DFT results

r²SCAN run on LuO6SbTi (P312) finished: crystal density = 6.698 g cm⁻³, mean NN distance = 2.001 angstrom, lattice constant a = 5.151 angstrom, c-axis length = 4.754 angstrom, average of the 6 shortest interatomic distances from the Ti site = 1.968 angstrom
r²SCAN run on Au2CuIn (P4/mmm) finished: crystal density = 13.94 g cm⁻³, mean NN distance = 2.847 angstrom, lattice constant a = 4.228 angstrom, c-axis length = 3.813 angstrom, average of the 12 shortest interatomic distances from the Cu site = 2.894 angstrom
HSE06 run on Ba2O4Pt (Pbam) finished: crystal density = 7.905 g cm⁻³, mean NN distance = 2.206 angstrom, lattice constant a = 6.434 angstrom, lattice constant b = 10.35 angstrom, c-axis length = 3.368 angstrom, average of the 7 shortest interatomic distances from the Ba site = 2.702 angstrom
PBEsol run on AlMnRu2 (R-3m) finished: crystal density = 9.183 g cm⁻³, mean NN distance = 2.550 angstrom, lattice constant a = 4.176 angstrom, c-axis length = 10.20 angstrom, average of the 8 shortest interatomic distances from the Al site = 2.555 angstrom
r²SCAN run on PdAu2Zn (P4mm) finished: crystal density = 14.86 g cm⁻³, mean NN distance = 2.681 angstrom, average of the 12 shortest interatomic distances from the Pd site = 2.794 angstrom
PBEsol run on CdPtW (P4/nmm) finished: crystal density = 16.42 g cm⁻³, mean NN distance = 2.739 angstrom, lattice constant a = 2.787 angstrom, c-axis length = 12.79 angstrom, average of the 12 shortest interatomic distances from the Cd site = 2.980 angstrom
r²SCAN run on BBaN3Sr2 (P4/mmm) finished: crystal density = 4.536 g cm⁻³, mean NN distance = 2.023 angstrom, lattice constant a = 3.954 angstrom, c-axis length = 8.557 angstrom, average of the 6 shortest interatomic distances from the Ba site = 2.840 angstrom
r²SCAN run on LuO8ScTa2 (P2) finished: crystal density = 8.102 g cm⁻³, mean NN distance = 1.966 angstrom, lattice constant a = 4.919 angstrom, lattice constant b = 5.714 angstrom, c-axis length = 5.180 angstrom, conventional-cell β = 92.49 deg
HSE06 run on Cd2S3Zn (P3m1) finished: crystal density = 4.532 g cm⁻³, mean NN distance = 2.446 angstrom, lattice constant a = 4.045 angstrom, c-axis length = 9.992 angstrom, average of the 4 shortest interatomic distances from the S site = 2.486 angstrom
HSE06+D3 run on TiTeHI (R3m) finished: crystal density = 6.166 g cm⁻³, mean NN distance = 2.430 angstrom, lattice constant a = 3.569 angstrom, c-axis length = 22.22 angstrom, average of the 6 shortest interatomic distances from the Te site = 2.766 angstrom
r²SCAN run on chalcopyrite BeP2Sn finished: crystal density = 3.962 g cm⁻³, mean NN distance = 2.278 angstrom, lattice constant a = 5.407 angstrom, c-axis length = 10.88 angstrom, average of the 4 shortest interatomic distances from the Be site = 2.199 angstrom
r²SCAN run on Be2Mg2STe3 (P-4m2) finished: crystal density = 3.951 g cm⁻³, mean NN distance = 2.501 angstrom, lattice constant a = 4.084 angstrom, c-axis length = 12.13 angstrom, average of the 4 shortest interatomic distances from the Mg site = 2.736 angstrom